DFT results

According to DFT (PBE), the (11-20) face of rhombohedral ScTe2Sb3Se (R3m) (4.2 Å film) has a surface energy σ of 0.0 J/m^2.
According to CHGNet 0.3.0 (machine-learned potential), the (100) face of monoclinic NiCu (C2/m) (9.9 Å film) has a surface energy σ of 1.6 J/m^2.
According to revPBE+D3(BJ), the (11-20) face of rhombohedral GaAlO3 (R-3) (7.4 Å film) (remark: doubtful: it includes the strain energy of another functional's geometry) has a surface energy σ of 2.1 J/m^2.
At the SevenNet-0 (machine-learned potential) level, the (11-20) surface of Al4PAs2Sb (R3m) (6.1 Å film) shows a surface energy σ of 0.5 J/m^2.
As measured, Cu (Fm-3m) has a mean surface energy of 1.725 J/m² (crystal-vapor). According to DFT (PBEsol), the (001) surface of Cu (Fm-3m) (14.3 Å film) has a surface energy σ of 1.8 J/m^2.
According to DFT (LDA), the (001) face of orthorhombic HfTi2N3 (Immm) (18.5 Å film) (remark: doubtful: it includes the strain energy of another functional's geometry) has a surface energy σ of 3.1 J/m^2.
In the lab, TiO2 (brookite, Pbca) shows a mean surface energy of 1 J/m² (calorimetry). At the DFT (LDA) level, the (010) face of brookite (titania) (9.2 Å film) (remark: doubtful: it includes the strain energy of another functional's geometry) shows a surface energy σ of 1.2 J/m^2.
At the PET-MAD-S 1.6+D3(BJ) (machine-learned potential) level, the (010) surface of Zn4S2SeTe (Cm) (4.0 Å film) shows a surface energy σ of 0.5 J/m^2.
According to TPSS, the (100) face of orthorhombic SZO (Pnma) (8.7 Å film) (remark: doubtful: it includes the strain energy of another functional's geometry) has a surface energy σ of 1.2 J/m^2.
At the DFT (r2SCAN) level, the (010) face of monoclinic TaW3Ag (Cm) (4.6 Å film) (remark: doubtful: it includes the strain energy of another functional's geometry) shows a surface energy σ of 2.5 J/m^2.
According to PET-OMat-S (machine-learned potential), the (110) face of tetragonal HfCo2Si (P4/mmm) (7.9 Å film) has a surface energy σ of 1.4 J/m^2.
According to DFT (PBE), the (11-20) face of WC-type vanadium mononitride (5.5 Å film) has a surface energy σ of 3.2 J/m^2.